Simulation summary

At the PBEsol level, neutral Pd on the Sr site in SrPd4In (F-43m, cubic) (24-atom simulation cell) (remark: doubtful) shows a density of states within about 0.4 eV of the Fermi energy of 0.670 states/eV per atom.
At the r2SCAN+SOC level, a neutral Ti-on-Zr antisite (site 2 of 2) in HfZr2Ti2N5 (I4mm) (50-atom cell) shows a density of states within about 0.4 eV of the Fermi energy of 0.399 states/eV per atom.
According to r²SCAN, the (010) surface plane of Ba2SiO4 (P21/m, monoclinic) (t_film = 5.7 Å) has a CBM depth below vacuum of 0.80 eV.
According to HISS, the (100) surface plane of Na3H2I (Immm, orthorhombic) (t_film = 8.6 Å) has a theoretical electronic band gap of 4.82 eV.
According to HSEsol, the (100) surface plane of Sc5Co (C2/m, monoclinic) (t_film = 5.1 Å) has a density of states within about 0.2 eV of the Fermi energy of 0.940 states/eV per atom.
At the PET-OMAD-S (machine-learned potential) level, a B atom occupying an Al lattice site (site 2 of 2) in Sc2InAl3N6 (P-3m1, trigonal) (substituted fraction x = 1/12) shows an energy of substitution of 4.10 eV.
According to PBEsol, neutral Ge on the Si site (site 1 of 6) in SnSi3C2Ge2 (P3m1, trigonal) (48-atom supercell, referenced to the pure elements) has a formation enthalpy of 0.49 eV.
According to PBEsol, a neutral Sr monovacancy (site 1 of 2) in NaSr2InBr6 (R3, rhombohedral) (30-atom supercell, referenced to the pure elements) has a formation enthalpy of 4.63 eV.
At the r2SCAN+rVV10 level, the (11-20) surface plane of In4PAsSb2 (P3m1, trigonal) (t_film = 6.6 Å) shows a CBM depth below vacuum of 4.21 eV.
According to SCAN+rVV10, a neutral Mn monovacancy in Rb2MnCl5Br (I4mm, tetragonal) (36-atom supercell, referenced to the pure elements) (remark: doubtful: it includes the strain energy of another functional's geometry) has a formation enthalpy of 6.24 eV.
According to r2SCAN+rVV10, Sn3GeS4Se4 (Pm) has a theoretical lowest direct band-gap energy E_dir of 0.879 eV.
According to LDA, VPd2NiGe2 (P21/m) has a density of states within about 0.4 eV of the Fermi energy of 0.619 states/eV per atom.